We ran DD-r²SCAN on the vacancy-phosphorus pair (V_Si–P_Si) in quartz (SiO₂) in #154 (net magnetization 1 μB (q = 0), 0 μB (q = -1), metastable geometry for q = -1) and found that its transition level above valence band (0/-1) is 6.26 eV and its transition level below conduction band (0/-1) is 4.32 eV.
We ran optB88-vdW on rev-vdW-DF2 geometries on an ordered monolayer of the sulfonic acid C6H6O3S (R-SO3H → RSO3* + H*, R = phenyl, H* on a surface anion) on unmodified HfO₂(001) in the monoclinic phase (remark: this kind of calculation missed its lab check; at one density or more, includes a rearrangement of the surface) and found that its packing density with the lowest energy per molecule (out of 2.53 and 3.79) is 2.53 molecules/nm².